First-principles data

crystal  symmetry  theory  remark  enthalpy of mixing ΔH_mix from the Fmmm end members Cs2As3 and Cs2P3 [meV atom⁻¹]
Cs4AsP5  Cm  PBEsol+D3(BJ)  doubtful: the cell and its end members may not have kept one structure  11.53